DFT results

crystal, symmetry, theory, largest altermagnetic splitting [eV], mean altermagnetic splitting [eV], lead of the best altermagnetic order over the best other [meV per magnetic atom]
CaMnO3, Pnma, r2SCAN meta-GGA, 0.14, 0.019, 1.3